First-principles data

| compound | symmetry | case | method | remark | surface energy γ [J m⁻²] |
|---|---|---|---|---|---|
| RbAgO2 | Cmcm, #63 | (100) face, 4.6-Å-thick slab | r²SCAN | - | 0.18 |
| Cu2SiSe4 | I-42m, #121 | (101) face, 9.5-Å-thick slab | r2SCAN+SOC | doubtful: it includes the strain energy of another functional's geometry | 0.32 |